cubic PtCd2 intermetallic (space group Fm-3m, No. 225); LDA+SOC; E_form: -0.1 eV per atom
tetragonal niobium telluride (Nb2Te) (space group P4/nmm, No. 129); HSE06+D3(BJ); E_form: -0.4 eV per atom
SrCaNBr (space group P-3m1); LDA; conduction-band effective mass: 0.69 m₀
CrAl3 (space group I4/mmm); HISS; DOS within ~0.4 eV of EF: 0.206 states/eV per atom; maximum spin magnetic moment on a single atom: 3.687 Bohr magnetons